DFT results

Task: estimate the PET-OMat-S (machine-learned potential) result for AlCo2Y2As (P4mm, no. 99).
Answer: elastic stiffness coefficient c44 44.19 GPa

Task: estimate the DFT-PBE result for face-centered cubic copper.
Answer: elastic stiffness coefficient c44 81.92 GPa
Experimentally, it has a C44 of 75.4 GPa (single crystal, 298 K, adiabatic).

Task: estimate the PET-OMat-S (machine-learned potential) result for Lu3NTe3 (P-62m, no. 189).
Answer: elastic stiffness coefficient c44 5.64 GPa

Q: What does DFT (LDA) give for PbZnPAs (P3m1, no. 156)?
A: The elastic stiffness coefficient c44 is 18.19 GPa.

Task: estimate the PET-MAD-S 1.6 (machine-learned potential) result for Al2PSb (P4/mmm).
Answer: elastic stiffness coefficient c44 33.45 GPa and νH 0.277

Q: What does DFT-PBEsol give for Sn4PbSe5 (I4/mmm, no. 139)?
A: The elastic stiffness coefficient c44 is 17.14 GPa, the νH is 0.266, the polycrystalline longitudinal elastic wave velocity vl is 3.811 km/s, the polycrystalline transverse sound velocity is 2.151 km/s and the Debye temperature derived from elastic moduli is 238.3 K.

Task: estimate the PET-OMat-S (machine-learned potential) result for RuNiAl4 (R-3m).
Answer: elastic stiffness coefficient c44 36.24 GPa

Task: estimate the DFT (LDA) result for body-centered cubic wolfram.
Answer: elastic stiffness coefficient c44 150.2 GPa, νH 0.296, polycrystalline longitudinal elastic wave velocity vl 5.246 km/s, polycrystalline transverse sound velocity 2.822 km/s and Debye temperature derived from elastic moduli 377.4 K
Measurements on W (Im-3m) find a C44 of 160.83 GPa (cubic, single crystal, 297 K), a Poisson's ratio of 0.28 (bulk), a longitudinal speed of sound of 5.18 km/s (ultrasonic), a transverse speed of sound of 2.89 km/s (ultrasonic) and a Debye temperature of 310 K (3-layer polytype, calorimetric, fitted where Cm = half of 3R).

Task: estimate the PET-OMat-S (machine-learned potential) result for IrCoRuSi6 (I4mm, no. 107).
Answer: elastic stiffness coefficient c44 59.26 GPa

Q: What does MACE-MPA-0 (machine-learned potential) give for MgGeNBi (P3m1, no. 156)?
A: The elastic stiffness coefficient c44 is 7.56 GPa and the νH is 0.350.

Task: estimate the SevenNet-0 (machine-learned potential) result for Nb2S5 (I4/mmm, no. 139).
Answer: elastic stiffness coefficient c44 8.72 GPa, νH 0.364, polycrystalline longitudinal elastic wave velocity vl 6.304 km/s, polycrystalline transverse sound velocity 2.916 km/s and Debye temperature derived from elastic moduli 300.4 K

Task: estimate the MACE-MPA-0 (machine-learned potential) result for CuPtCo (P3m1, no. 156).
Answer: elastic stiffness coefficient c44 58.51 GPa, νH 0.324, polycrystalline longitudinal elastic wave velocity vl 4.610 km/s, polycrystalline transverse sound velocity 2.353 km/s and Debye temperature derived from elastic moduli 331.7 K

Task: estimate the PET-OMat-S (machine-learned potential) result for Ti2SiN (R-3m, no. 166).
Answer: elastic stiffness coefficient c44 23.30 GPa, νH 0.387, polycrystalline longitudinal elastic wave velocity vl 6.931 km/s, polycrystalline transverse sound velocity 2.972 km/s and Debye temperature derived from elastic moduli 429.1 K

Q: What does PET-MAD-S 1.6+D3(BJ) (machine-learned potential) give for ScInN2 (R-3m)?
A: The elastic stiffness coefficient c44 is 95.52 GPa.

Q: What does PET-OMAD-S (machine-learned potential) give for PdNa2C2 (P-3m1, no. 164)?
A: The elastic stiffness coefficient c44 is 9.78 GPa, the νH is 0.305, the polycrystalline longitudinal elastic wave velocity vl is 4.896 km/s, the polycrystalline transverse sound velocity is 2.593 km/s and the Debye temperature derived from elastic moduli is 329.1 K.

Task: estimate the PET-OMat-S (machine-learned potential) result for ordered Si1.5Ge0.5C (P63mc, no. 186).
Answer: elastic stiffness coefficient c44 56.05 GPa